Simulation summary

formula  case  functional  remark  result
interstitial carbon close to the interface of Al2O3 with the (0001) face of 4H-SiC  4.0 Å into the amorphous Al2O3 from interface 2, the C face, (000-1), of 4H-SiC against Al2O3, bonded to 1 Al + 2 O at charge +2, bonded to 5 Al at charge -4  hybrid DFT (HSE06)  one site in one model; a metastable level; the glass itself may hold the carrier; includes a wider rearrangement of the stack; not converged with the cell's size; its depth differs with its charge; this method missed its lab check  (-2/-3) charge transition level above the a-Al2O3 VBM 4.39 eV; E_C − E_t (-2/-3, a-Al2O3) 1.05 eV
V_O with added H near the a-Al2O3/a-SiO2 interface  2.6 Å into the amorphous Al2O3 from interface 1  DFT (r2SCAN)  one site in one model; a metastable level in HSE06; the glass itself may hold the carrier; includes a wider rearrangement of the stack; the same calculation in HSE06 missed its lab check  (+1/0) charge transition level above the a-Al2O3 VBM 4.12 eV